Simulation summary

(001)-oriented BPSi2 surface (I-42d, #122), terminated by 2 Si, with BP beneath, from the bulk band edges by DFT-HSE06 => ionization potential 5.54 eV
Sn2MoO6 (P42/mnm), (101) surface, ending in O over Sn, O, O and Mo, from the bulk band edges by r2SCAN+U => electron affinity 3.68 eV
BaO6Ta2 (Pbam, #55), neutral O vacancy, 4h site at (0.2, 0.54, 0.5), O-rich conditions by DFT-r2SCAN => formation energy 6.06 eV
2H-NbS2 (P63/mmc, #194), neutral S vacancy, under sulfur-rich conditions by r2SCAN+rVV10 => unrelaxed formation energy 3.25 eV
Mg3Nb2O8 (Cmce), Ti on Nb's site by r2SCAN with HSE06 band edges => emission width at 300 K (electron capture at charge 0) 0.69 eV
AuFO (R-3, #148), C-for-O substitution, chemical potentials set by the host's decomposition products by r2SCAN with HSE06 band edges (remark: further charges may be stable) => formation energy with Fermi level in mid gap 6.62 eV
(-112)-oriented BiNiO3 surface (P-1, #2), terminated by 2 O, with 2 O and O beneath by r2SCAN+U => outer atoms move out from slab middle (O) -0.26 Å
fluorite-type CoSi2 (Fm-3m), dilute Se solute by DFT-r2SCAN (remark: it replaces Si; with a chemical potential of -0.25 eV for the replaced atom) => heat of solution from its element 1.11 eV
(131)-oriented Mg6S5Se surface (C2/m, #12), Mg6S5Se-terminated, with Mg6S5Se beneath by DFT-r2SCAN => outer atoms move out from slab middle (Mg) -0.12 Å, outer atoms move out from slab middle (S) 0.05 Å, outer atoms move out from slab middle (Se) 0.22 Å
A-La2O3, complex of a N-for-O substitution and a Sr-for-La substitution by PBE0 (remark: the host may rearrange around N_O–Sr_La(+4); N_O–Sr_La(+4) may not be converged; the host may rearrange around N_O(+5); N_O(+5) may not be converged) => binding energy (positive if they attract) (N_O(+5) + Sr_La(-1) → N_O–Sr_La(+4)) 1.27 eV
ordered Ga0.25Al0.75N (Cm, #8), N vacancy, Wyckoff site 2a, x = 0.44, y = 0, z = 0.76 by r2SCAN with HSE06 band edges => unpaired electrons (charge +3) 0.00, unpaired electrons (charge +2) 1, unpaired electrons (charge +1) 0.00, unpaired electrons (charge 0) 1, unpaired electrons (charge -1) 0.00
(210)-oriented rock-salt BaO surface (Fm-3m, #225), terminated by half a layer of BaO, with BaO beneath, from the bulk band edges by DFT-r2SCAN => electron affinity 0.73 eV [expt.: BaO (Fm-3m): electron affinity 0.57 eV]